{"formula": "second intermediate in the aqueous cleavage of the Si-Si bond of Si(OH)2-Si on an edge of a ten-atom cage cut from silicon and capped with H, as on a (100) face (a cluster model of silicon) by HF", "case": "3 further explicit waters, etchant at 1 mol/L, associative path; at this point: with the bond broken and a new group on the center", "xc": "ωB97M-V/SMD//B3LYP-D4", "IAO partial charge of the central Si [e]": 1.62, "charge of the departing Si atom in the intrinsic atomic orbital basis [e]": -0.38, "WBI(Si–F, new bond)": 0.61}
{"formula": "third transition state in the aqueous cleavage of the Si-Ge bond of Si(OH)3-GeH3 (a cluster model of SiGe) by F⁻", "case": "3 further explicit waters, etchant at 1 mol/L, associative path; at this point: H transfer", "xc": "ωB97M-V/SMD//B3LYP-D4", "IAO partial charge of the central Si [e]": 1.96, "charge of the departing Ge atom in the intrinsic atomic orbital basis [e]": -0.11}
{"formula": "the third transition state in the aqueous cleavage of the Si-Si bond of SiH2(OH)-Si(GeH3)3 (a cluster model of SiGe) by HF2⁻", "case": "3 further explicit waters, etchant at 1 mol/L, associative path; at this point: H transfer", "xc": "ωB97M-V/SMD//B3LYP-D4", "IAO partial charge of the central Si [e]": 1.43, "charge of the departing Si atom in the intrinsic atomic orbital basis [e]": -0.24}
{"formula": "third transition state in the aqueous cleavage of the Si-P bond of SiH2(OH)-PH2 (a cluster model of phosphorus-doped silicon) by F⁻", "case": "3 further explicit waters, etchant at 1 mol/L, associative path; at this point: H transfer", "xc": "ωB97M-V/SMD//B3LYP-D4", "IAO partial charge of the central Si [e]": 1.42, "charge of the departing P atom in the intrinsic atomic orbital basis [e]": -0.45}
{"formula": "intermediate in the aqueous cleavage of the Si-Si bond of SiH2(OH)-Si(GeH3)3 (a cluster model of SiGe) by water", "case": "3 further explicit waters, in pure water, direct path with no adduct; at this point: with the bond broken and a new group on the center", "xc": "ωB97M-V/SMD//B3LYP-D4", "IAO partial charge of the central Si [e]": 1.38, "charge of the departing Si atom in the intrinsic atomic orbital basis [e]": -0.35}
{"formula": "second intermediate in the aqueous cleavage of the Si-Si bond of SiH2(OH)-Si(SiH3)2GeH3 (a cluster model of SiGe) by F⁻", "case": "3 further explicit waters, etchant at 1 mol/L, associative path; at this point: with the bond broken and a new group on the center", "xc": "ωB97M-V/SMD//B3LYP-D4", "IAO partial charge of the central Si [e]": 1.44, "charge of the departing Si atom in the intrinsic atomic orbital basis [e]": -0.47, "WBI(Si–F, new bond)": 0.60}
{"formula": "the third transition state in the aqueous cleavage of the Si-Ge bond of Si(GeH3)(OH)2-GeH3 (a cluster model of SiGe) by HF with HCl", "case": "3 further explicit waters, etchant at 1 mol/L, its parts already together, associative path; at this point: 2 H transfers", "xc": "ωB97M-V/SMD//B3LYP-D4", "IAO partial charge of the central Si [e]": 1.60, "charge of the departing Ge atom in the intrinsic atomic orbital basis [e]": -0.17}
{"formula": "third transition state in the aqueous cleavage of the Si-Si bond of Si(SiH3)F2-SiH3 (a cluster model of silicon) by HF", "case": "6 further explicit waters, etchant at 1 mol/L, associative path; at this point: 2 H transfers", "xc": "ωB97M-V/SMD//B3LYP-D4", "IAO partial charge of the central Si [e]": 1.66, "charge of the departing Si atom in the intrinsic atomic orbital basis [e]": -0.23}
{"formula": "intermediate in the aqueous cleavage of the Si-Si bond of SiH-Si under the dimer of a nine-atom cage cut from Si(100) and capped with H (a cluster model of silicon) by water", "case": "3 further explicit waters, in pure water, direct path with no adduct; at this point: with the bond broken and a new group on the center", "xc": "ωB97M-V/SMD//B3LYP-D4", "IAO partial charge of the central Si [e]": 0.68, "charge of the departing Si atom in the intrinsic atomic orbital basis [e]": -0.29, "WBI(Si–O, new bond)": 0.72}
{"formula": "third transition state in the aqueous cleavage of the Si-Si bond of Si(SiH3)(PH2)(OH)-SiH3 (a cluster model of silicon with phosphorus) by F⁻", "case": "3 further explicit waters, etchant at 1 mol/L, associative path; at this point: H transfer", "xc": "ωB97M-V/SMD//B3LYP-D4", "IAO partial charge of the central Si [e]": 1.24, "charge of the departing Si atom in the intrinsic atomic orbital basis [e]": -0.06}
{"formula": "third TS in the Si-Ge bond-breaking reaction between OH⁻(aq) and the SiGe model cluster Si(GeH3)3-GeH3", "case": "3 further explicit waters, etchant at 1 mol/L, associative path; at this point: H transfer", "xc": "ωB97M-V/SMD//B3LYP-D4", "IAO partial charge of the central Si [e]": 0.64, "charge of the departing Ge atom in the intrinsic atomic orbital basis [e]": -0.10}
{"formula": "third transition state in the aqueous cleavage of the Si-Ge bond of SiH(GeH3)(SiH3)-GeH3 (a cluster model of SiGe) by F⁻", "case": "3 further explicit waters, etchant at 1 mol/L, associative path; at this point: Si-O forms and H transfer", "xc": "ωB97M-V/SMD//B3LYP-D4", "IAO partial charge of the central Si [e]": 0.77, "charge of the departing Ge atom in the intrinsic atomic orbital basis [e]": -0.11, "WBI of the forming Si–O bond": 0.33}
{"formula": "second intermediate in the aqueous cleavage of the Si-Ge bond of SiH(SiH3)2-GeH3 (a cluster model of SiGe) by water", "case": "3 further explicit waters, in pure water, direct path with no adduct; at this point: with the bond broken and a new group on the center", "xc": "ωB97M-V/SMD//B3LYP-D4", "IAO partial charge of the central Si [e]": 0.66, "charge of the departing Ge atom in the intrinsic atomic orbital basis [e]": -0.33, "WBI(Si–O, new bond)": 0.72}
{"formula": "third transition state in the aqueous cleavage of the Si-H bond of SiH-H on an edge of a ten-atom cage cut from silicon and capped with H, as on a (100) face (a cluster model of silicon) by OH⁻", "case": "3 further explicit waters, etchant at 1 mol/L, associative path; at this point: H transfer", "xc": "ωB97M-V/SMD//B3LYP-D4", "IAO partial charge of the central Si [e]": 0.74, "charge of the departing H atom in the intrinsic atomic orbital basis [e]": -0.44}
{"formula": "second intermediate in the aqueous cleavage of the Si-Si bond of Si(SiH3)F2-SiH3 (a cluster model of silicon) by OH⁻", "case": "3 further explicit waters, etchant at 1 mol/L, associative path; at this point: with the bond broken and a new group on the center", "xc": "ωB97M-V/SMD//B3LYP-D4", "IAO partial charge of the central Si [e]": 1.64, "charge of the departing Si atom in the intrinsic atomic orbital basis [e]": -0.30, "WBI(Si–O, new bond)": 0.84}
{"formula": "the third transition state in the aqueous cleavage of the Si-H bond of Si(GeH3)2(OH)-H (a cluster model of SiGe) by OH⁻", "case": "3 further explicit waters, etchant at 1 mol/L, associative path; at this point: H transfer", "xc": "ωB97M-V/SMD//B3LYP-D4", "IAO partial charge of the central Si [e]": 1.16, "charge of the departing H atom in the intrinsic atomic orbital basis [e]": -0.45}